Calculated properties

| Compound | Symmetry | Theory | Remark | Result |
|---|---|---|---|---|
| (001)-oriented stannite-type Cu2ZnSnSe4 surface | - | r²SCAN | on (001), O next to Cu, H to Se | r2SCAN activation energy for dissociation of adsorbed H2O 1.92 eV; DFT-r2SCAN reaction barrier for H2O dissociation starting from the free molecule and clean surface 1.54 eV; r2SCAN final-state (FS) energy of H2O split into neighbouring adsorbates 1.38 eV; r2SCAN transition-state energy for H2O dissociation 1.536 eV |
| CoRu5Al6 | Cmmm | r²SCAN | - | shear modulus μ 116 GPa; elastic modulus 293 GPa |